Computed values

DFT (PBEsol) gives Ag6InSr2(11-20) (space group P-3m1) (12.3 Å film) a density of states N(E) averaged over approximately E_F ± 0.2 eV of 0.472 states/eV per atom.
r2SCAN meta-GGA gives a (001)-cut slab of TaV5W6 (about 13 Å thick ({110} on the underlying cubic axes), with Ti for the outermost V) a density of states N(E) averaged over approximately E_F ± 0.2 eV of 0.900 states/eV per atom.